DFT results

[PBEsol] rutile VO₂, (001) face, 5.6 Å thick film: net spin moment = 0.33 Bohr magnetons per atom